Simulation summary

[RPBE] NiSi in Pnma, Ni-site Nb (remark: not checked against measurements): formation energy relative to the most stable Nb site in the extreme Ni-rich limit, where a native defect has zero formation energy = 1.03 eV, formation energy relative to the most stable Nb site in the extreme Si-rich limit, where a native defect has zero formation energy = 0.00 eV, defect formation energy relative to the lowest-energy Nb site, with chemical potentials halfway between their extremes = 0.00 eV